First-principles data

r2SCAN+rVV10 predicts that an unsupported orthorhombic GeO₂(110) film (α-PbO₂ type, Pbcn, 8 cation layers) (indices based on a 4.3 × 5.3 × 4.8 Å unit cell, bare surfaces) (remark: not checked against measurements) has a mean nearest-neighbor cation–anion distance in cation layer 1 from the surface (two-face average) of 1.869 Å, a mean nearest-neighbor cation–anion distance in cation layer 2 from the surface (two-face average) of 1.887 Å, a mean nearest-neighbor cation–anion distance in cation layer 3 from the surface (two-face average) of 1.890 Å and a mean nearest-neighbor cation–anion distance in cation layer 4 from the surface (two-face average) of 1.890 Å.
LAK on r2SCAN geometries gives C-doped AlSb (F-43m, 5.4×10²⁰ cm⁻³, 3.12% of Sb sites substituted) (periodically arranged neutral impurities, cell dimensions from r2SCAN+rVV10 for the undoped crystal, no spin-orbit interaction) (remark: not checked against measurements) a root-mean-square matrix element for hole scattering by dopants, multiplied by the cell volume, at wavevector transfer 0.51 Å⁻¹ and 0.21 eV from the band edge of 110 eV Å³.